short-circuited RuO2(100)/Hf0.5Zr0.5O2(001)/RuO2(100) capacitor with a polar Pca2_1 film and O-terminated electrodes, 8 cation planes thick, ordered alloy, rutile RuO2 strained to fit the film, abrupt single-domain model, polarization counted from cubic fluorite, with 1/2 H added for each outermost cation at its top interface, polarized toward the top interface / spin-polarized r2SCAN+rVV10 on geometries relaxed without spin (remark: not checked against measurements; an electrode reconstructed; an energy is sensitive to spin; the reference film became distorted at an interface; includes any change in the interface's reconstruction) / energy of H addition to the stoichiometric interface, relative to H2 at 0 K, uncorrected -0.71 eV per H added
Pt(111)/wz-AlN(0001)/Pt(111) heterostructure under short-circuit conditions, 8 cation planes thick, fcc Pt strained to fit the film, abrupt single-domain model, with 1/3 H added for each outermost cation at its top interface, polarized away from the top interface / RPBE on r2SCAN+rVV10 geometries (remark: not checked against measurements; an electrode reconstructed; an electrode reconstructed in the reference capacitor; includes any change in the interface's reconstruction) / energy of H addition to the stoichiometric interface, relative to H2 at 0 K, uncorrected -0.81 eV per H added
a shorted capacitor of polar (Pca21) Hf0.5Zr0.5O2 (001) between RuAl(110) electrodes, 8 cation planes thick, ordered alloy, CsCl-type RuAl strained to fit the film, abrupt single-domain model, polarization counted from cubic fluorite, with 1/2 H added for each outermost cation at its top interface, polarized away from the top interface / r2SCAN+rVV10 (remark: not checked against measurements; includes any change in the interface's reconstruction) / energy of H addition to the stoichiometric interface, relative to H2 at 0 K, uncorrected -0.67 eV per H added
Ru/o-ZrO2/Ru stack in short circuit ((111)-oriented Pca2_1 film, (0001)-oriented metal), 6 cation planes thick, hcp Ru strained to fit the film, abrupt single-domain model, polarization counted from cubic fluorite, with 1/2 H added for each outermost cation at its top interface, polarized away from the top interface / PBEsol on r2SCAN+rVV10 geometries (remark: not checked against measurements; includes any change in the interface's reconstruction) / energy of H addition to the stoichiometric interface, relative to H2 at 0 K, uncorrected -0.34 eV per H added